{"formula": "N2(ads) on RhAl(110) with Al/Rh termination", "xc": "optB88-vdW//rev-vdW-DF2", "remark": "the same calculation in rev-vdW-DF2 missed its lab check", "chemisorption or physisorption energy (negative if bound) [eV]": -0.53, "E_form using NH3 gas and H2 gas as references [eV]": 1.02}
{"formula": "gaseous CF2=C=CF2", "case": "name: tetrafluoroallene", "xc": "CCSD(T)//ωB97X-D3(BJ)", "remark": "not checked against measurements", "vertical detachment energy of the anion [eV]": 1.89}
{"formula": "N on O's site in amorphous Ga-Zn oxide (Ga:Zn = 1:1)", "case": "at an O site originally bonded to Ga at 1.84 Å, Ga at 1.89 Å, Zn at 1.91 Å", "xc": "DD-PBE0", "remark": "a learned potential made the glass; not checked against measurements, and a related check on crystals missed; a single hole may be bound too weakly; one site in one model", "effective correlation energy U_eff [eV]": 0.49}
{"formula": "AsGaIn≡As• defect near the interface of Al2O3 on As-ended In0.5Ga0.5As(001)", "case": "1.3 Å into the In0.5Ga0.5As from interface 1, the upper As-terminated (001) face of In0.5Ga0.5As against Al2O3, total charge 0, reaction: As-H + H2O → As-OH + H2", "xc": "RPBE", "remark": "one path at one site in one model; an end point may not be fully relaxed; the path dips below its end; not checked against measurements", "energy of the reaction end point, taking the isolated charge-neutral passivated site plus H2O(g) as zero [eV]": 0.54}
{"formula": "gas-phase reaction WCl5 + Si(OH)(OSiH3)3 → W(OSi(OSiH3)3)Cl4 + HCl", "case": "second reactant: a molecular model of a lone silanol; surface modeled: silica", "xc": "transition-state theory with Eckart tunneling on PBE0-D3(BJ)//ωB97X-D3(BJ)", "remark": "not checked against measurements; overstated, as the saddle lies below the reactants; strong spin-orbit coupling is left out", "common logarithm of the high-pressure limiting rate coefficient in cm³ molecule⁻¹ s⁻¹ at 100 °C": -14.7, "common logarithm of the high-pressure limiting rate coefficient in cm³ molecule⁻¹ s⁻¹ at 200 °C": -15.1, "common logarithm of the high-pressure limiting rate coefficient in cm³ molecule⁻¹ s⁻¹ at 300 °C": -15.4, "common logarithm of the high-pressure limiting rate coefficient in cm³ molecule⁻¹ s⁻¹ at 400 °C": -15.5}
{"formula": "B_Si near the a-SiO2/a-InGaZnO4 interface (model 2)", "case": "3.0 Å into the amorphous SiO2 from interface 1", "xc": "HSE06 hybrid DFT", "remark": "one site in one model; includes a wider rearrangement of the stack; this method missed its lab check", "thermodynamic transition level ε(0/-1) relative to the valence band maximum of amorphous InGaZnO4 [eV]": 0.91}
{"formula": "bare Mo(110)", "case": "reaction C5H7O2* + H2O → Hacac + OH* at a full inhibitor layer of acetylacetone (enol) (bound by Hacac → C5H7O2* + ½ H2; 3.3 per nm²), 1.54 nm² cell, gas at 10 Pa", "xc": "transition-state theory on r2SCAN+rVV10", "remark": "this method missed its lab check on layers' densities and losses; a higher saddle may lie on the way; includes a rearrangement of the surface; the loss may only thin the layer; the reference surface relaxed to a lower form; with estimated vibrations", "log10 of the net turnover frequency in s⁻¹ at 150 °C, neglecting competing reactions": -13.0, "log10 of the net turnover frequency in s⁻¹ at 250 °C, neglecting competing reactions": -8.9, "log10 of the net turnover frequency in s⁻¹ at 350 °C, neglecting competing reactions": -6.2, "log10 of the net turnover frequency in s⁻¹ at 450 °C, neglecting competing reactions": -4.2}
{"formula": "a-InGaZnO (In:Ga:Zn = 3:1:2)", "case": "In atom (bonded to 6 O; 3.98 Å from the defect) at an O vacancy (charge 0; the missing O was bonded to 1 In, 1 Ga and 2 Zn; nearest metals Ga at 1.7 Å, Zn at 1.8 Å, Zn at 1.9 Å, In at 2.6 Å and Ga at 3.3 Å)", "xc": "r2SCAN meta-GGA", "remark": "such values missed their lab check, which had only other elements; a learned potential made the glass", "nuclear quadrupole interaction constant C_Q(¹¹⁵In) [MHz]": 281, "ηQ": 0.81}
{"formula": "two-atom system of uncharged Co and Zr in free space", "case": "lowest electronic state found, head-on collision, by centre-of-mass energy", "xc": "scalar-relativistic Hartree-Fock", "remark": "not checked against measurements", "minimum approach distance at an energy of 10 eV [Å]": 1.586, "minimum approach distance at an energy of 30 eV [Å]": 1.263, "minimum approach distance at an energy of 100 eV [Å]": 1.005, "minimum approach distance at an energy of 300 eV [Å]": 0.798, "minimum approach distance at an energy of 1000 eV [Å]": 0.596, "minimum approach distance at an energy of 3000 eV [Å]": 0.4147}
{"formula": "SiCl4 on the (211) surface of rhodium", "xc": "detailed balance with unit sticking on rev-vdW-DF2", "remark": "this method missed its lab check on binding energies", "desorption rate constant at 200 °C, log10(k/s⁻¹)": 7.6, "desorption rate constant at 300 °C, log10(k/s⁻¹)": 9.0, "desorption rate constant at 400 °C, log10(k/s⁻¹)": 9.9}
{"formula": "a-Si3N4 with 4.3 NH2/nm² and 4.3 NH/nm²", "case": "reaction [C2HN3]H* + RuO4 → [C2HN3]ORuO2(OH)* at a full inhibitor layer of 1,2,4-triazole (bound by triazole + NH2* → C2H2N3* + NH3; 3.4 per nm²), 1.16 nm² cell, gas at 10 Pa", "xc": "transition-state theory on rev-vdW-DF2//r2SCAN+rVV10", "remark": "not checked against measurements; its edge-sharing tetrahedra may be unusually reactive; one patch of a glass that a learned potential made; the slab has a lower form; with estimated vibrations", "log10 of the net turnover frequency in s⁻¹ at 150 °C, neglecting competing reactions": -7.8, "log10 of the net turnover frequency in s⁻¹ at 250 °C, neglecting competing reactions": -6.3, "log10 of the net turnover frequency in s⁻¹ at 350 °C, neglecting competing reactions": -5.2}
{"formula": "4H-SiC", "sg": "P63mc", "case": "Bi on Si's site, 4H polytype, hexagonal (h) Si site, charge +1, no free-carrier scattering, averaged over directions", "xc": "PBEsol (partly with r2SCAN force constants) + T-matrix and Boltzmann transport", "remark": "the same calculation in r2SCAN missed its lab check on dopants that give free carriers; the defect's scattering is probably a little low; from a small supercell, whose images affect the defect strongly", "κL at 300 K with 1 × 10¹⁷ defects/cm³ [W m-1 K-1]": 417, "lattice thermal conductivity (LTC) with 1 × 10^18 defects/cm^3 at T = 300 K [W m-1 K-1]": 378, "phonon thermal conductivity at 300 K and a defect density of 1 × 10¹⁹ cm⁻³ [W m-1 K-1]": 276, "κph (T = 300 K, N_def = 1 × 10²⁰ cm⁻³) [W m-1 K-1]": 128}